DFT results

When MeOH adsorbed on GaN(0001), with three Cl for every four top Ga atoms (coverage 0.95 per nm², intact) is calculated with ωB97M-V//r2SCAN+rVV10 (remark: not checked against measurements; the slab has an unscreened polarization field; at best metastable, as a reacted form is lower in r2SCAN+rVV10), the adsorption energy (negative if bound) is -0.68 eV. We ran r2SCAN+rVV10 on ethyl mercaptan (C2H5SH) on a bare (110)-oriented IrO2 substrate (molecular adsorbate, areal density 0.83 nm⁻²) (remark: this method missed its lab check; the thin slab distorts; at best metastable, as a reacted form is lower in r2SCAN+rVV10) and found that its adsorption energy (negative if bound) is -3.07 eV. We ran RPBE//rev-vdW-DF2 on chlorine atom adsorbed on Al/Ni-terminated NiAl (110) at a CH3 precoverage of 7.5 per nm² (simulation cell of 0.94 nm² in the surface plane) (remark: the same calculation in rev-vdW-DF2 missed its lab check on clean surfaces; the layer has a lower arrangement that the search missed) and found that its adsorption energy (negative if bound) is -3.08 eV and its change in adsorption energy from the clean surface (positive if weaker) is -0.31 eV. We ran r2SCAN+rVV10//rev-vdW-DF2 on IrCl3 adsorbed on Ir(111) precovered with 7.8 Cl per nm² (1.03 nm² cell) (remark: the same calculation in rev-vdW-DF2 missed its lab check on clean surfaces; the layer rearranges into a higher form than its reference, and a lower one may exist; an adsorbed state may be short-lived; the search may have missed a lower arrangement of the layer) and found that its adsorption energy (negative if bound) is -2.32 eV. We ran optB88-vdW//rev-vdW-DF2 on CH3CH2OH adsorbed on Ru(0001) precovered with 1.3 hfac per nm² (1.59 nm² cell, hfac: hexafluoroacetylacetonate) (remark: the same calculation in rev-vdW-DF2 missed its lab check on clean surfaces) and found that its adsorption energy (negative if bound) is -1.46 eV. When RhCl3 adsorbed on Rh(111) with an B precoverage of 23.8 nm⁻² (simulation cell of 1.01 nm² in the surface plane) is calculated with optB88-vdW//rev-vdW-DF2 (remark: the same calculation in rev-vdW-DF2 missed its lab check on clean surfaces; the surface itself rearranges; the layer rearranges into a lower form than its reference; an adsorbed state may be short-lived; it may split as it lands; the layer has a lower arrangement that the search missed), the adsorption energy (negative if bound) is -5.51 eV. We ran RPBE//rev-vdW-DF2 on Al(CH3CH(CH2)CH3)2Cl/Al-terminated D0₂₃-ZrAl3(110) (remark: the same calculation in rev-vdW-DF2 missed its lab check; some starts fell apart, so it may be short-lived) and found that its adsorption energy (negative if bound) is -0.16 eV and its formation energy (against Al(s), CH4(g), HCl(g) and H2(g)) is 5.09 eV. When CH3 adsorbed on Mo(321) with an Cl precoverage of 7.2 nm⁻² (simulation cell of 1.11 nm² in the surface plane) is calculated with r2SCAN+rVV10//rev-vdW-DF2 (remark: the same calculation in rev-vdW-DF2 missed its lab check on clean surfaces), the adsorption energy (negative if bound) is -2.34 eV and the change in adsorption energy from the clean surface (positive if weaker) is 0.48 eV. We ran optB88-vdW//rev-vdW-DF2 on SiH3N(CH3)2 on Ni/Si-terminated NiSi(111) with preadsorbed acac (1.9 nm⁻²) (1.54 nm² cell, acac: acetylacetonate) (remark: the same calculation in rev-vdW-DF2 missed its lab check on clean surfaces; an adsorbed state may be short-lived) and found that its adsorption energy (negative if bound) is -0.63 eV. We ran RPBE-D3//r2SCAN+rVV10 on Ge(100)-(2×1) with one SH and one H on each dimer (SH all on the same side of the row) and adsorbed BCl3 (molecular adsorbate, areal density 0.78 nm⁻²) (remark: not checked against measurements) and found that its adsorption energy (negative if bound) is -0.44 eV. We ran r2SCAN+rVV10//rev-vdW-DF2 on AlCl3 adsorbed on Al-terminated θ-CuAl2(001) precovered with 3.8 (Cp) per nm² (simulation cell of 1.83 nm² in the surface plane) (remark: the same calculation in rev-vdW-DF2 missed its lab check on clean surfaces; the surface itself rearranges; the search may have missed a lower arrangement of the layer) and found that its adsorption energy (negative if bound) is -1.41 eV. When SiMe2(NMe2)2 adsorbed on amorphous HfO2 with 6.7 F per nm² (molecular adsorbate, areal density 0.84 nm⁻²) is calculated with HSE06-D3//r2SCAN+rVV10 (remark: not checked against measurements; one small patch, and a learned potential made the glass; the surface is metastable, as it has a lower form), the adsorption energy (negative if bound) is -1.96 eV. When pyridine adsorbed on fluorinated anatase TiO2(001), with 4.7 terminal F per nm² (molecular adsorbate, areal density 0.78 nm⁻²) is calculated with RPBE-D3//r2SCAN+rVV10 (remark: not checked against measurements; the real surface's reconstruction is left out), the adsorption energy (negative if bound) is -1.07 eV. When Ru(tmm)(CO)3 adsorbed on Al-terminated RuAl(100) precovered with 14.9 Al per nm² (1.61 nm² cell, tmm: trimethylenemethane) is calculated with r2SCAN+rVV10//rev-vdW-DF2 (remark: the same calculation in rev-vdW-DF2 missed its lab check on clean surfaces; the surface itself rearranges; an adsorbed state may be short-lived; the layer is metastable), the adsorption energy (negative if bound) is -2.72 eV. When WBr5 on Si-terminated tetragonal WSi2(112) in the presence of preadsorbed iodine (5.6 × 10¹⁴ atoms/cm²) (simulation cell of 1.24 nm² in the surface plane) is calculated with RPBE//rev-vdW-DF2 (remark: the same calculation in rev-vdW-DF2 missed its lab check on clean surfaces; the surface itself rearranges; the layer has a lower arrangement that the search missed; may include a further rebuilding of the surface), the adsorption energy (negative if bound) is 0.32 eV. When octafluorocyclobutane adsorbed on Si(100)-(2×1), with one NH2 and one H on each dimer, and every NH2 on the same side of the row (molecular adsorbate, areal density 0.85 nm⁻²) is calculated with RPBE-D3//r2SCAN+rVV10 (remark: not checked against measurements), the adsorption energy (negative if bound) is -0.19 eV. We ran rev-vdW-DF2//r2SCAN+rVV10 on pyridine adsorbed on a free monolayer of MoSe2 (molecular adsorbate, areal density 0.66 nm⁻²) (remark: not checked against measurements) and found that its adsorption energy (negative if bound) is -0.42 eV. We ran RPBE//rev-vdW-DF2 on SiH2Cl2 on CoSi2(111), Si-terminated, precovered with acac (3.4 nm⁻²) (1.49 nm² cell, acac: acetylacetonate) (remark: the same calculation in rev-vdW-DF2 missed its lab check on clean surfaces; the surface itself rearranges; the layer rearranges into a lower form than its reference; an adsorbed state may be short-lived; the layer has a lower arrangement that the search missed) and found that its adsorption energy (negative if bound) is 0.12 eV. When adsorbed CO on the silicon-terminated (210) surface of HfSi (indexed with b < c < a) is calculated with r2SCAN+rVV10//rev-vdW-DF2 (remark: the same calculation in rev-vdW-DF2 missed its lab check), the adsorption energy (negative if bound) is -1.51 eV and the formation energy (against CH4(g), H2O(g) and H2(g)) is 1.56 eV. We ran rev-vdW-DF2//r2SCAN+rVV10 on EtOH adsorbed on bare zinc-blende ZnS(110) (coverage 0.82 per nm², intact) (remark: the same calculation in r2SCAN+rVV10 missed its lab check) and found that its adsorption energy (negative if bound) is -0.94 eV. We ran RPBE//rev-vdW-DF2 on AlI3 at Al-terminated TiAl(110) (γ phase) precovered by 17.5 F per nm² (simulation cell of 1.37 nm² in the surface plane) (remark: the same calculation in rev-vdW-DF2 missed its lab check on clean surfaces; the surface itself rearranges; the layer rearranges into a higher form than its reference, and a lower one may exist; it may split as it lands; the layer has a lower arrangement that the search missed; the search may have missed a lower arrangement of the layer; may include a further rebuilding of the surface) and found that its adsorption energy (negative if bound) is -0.43 eV. We ran rev-vdW-DF2//r2SCAN+rVV10 on SiH(NMe2)3 adsorbed on bare hexagonal La2O3(0001) (molecular adsorbate, areal density 0.83 nm⁻²) (remark: not checked against measurements) and found that its adsorption energy (negative if bound) is -0.98 eV. When TaCl5 adsorption on fluorinated bixbyite In2O3(111), bridging F coverage 3.4 nm⁻² (molecular adsorbate, areal density 0.56 nm⁻²) is calculated with RPBE-D3//r2SCAN+rVV10 (remark: not checked against measurements; a bond of the surface opens), the adsorption energy (negative if bound) is -1.43 eV. When EtSH adsorbed on α-cristobalite SiO2(101) with 4.9 Si-H per nm² (molecular adsorbate, areal density 0.61 nm⁻²) is calculated with rev-vdW-DF2//r2SCAN+rVV10 (remark: not checked against measurements), the adsorption energy (negative if bound) is -0.28 eV. When Si2H6 on Si0.5Ge0.5(100) with Si–OH and Ge–H on every dimer, arranged on alternate sides of the row (molecular adsorbate, areal density 0.82 nm⁻²) is calculated with RPBE-D3//r2SCAN+rVV10 (remark: not checked against measurements; one random arrangement of the alloy; at best metastable, as a reacted form is lower in r2SCAN+rVV10), the adsorption energy (negative if bound) is -0.37 eV.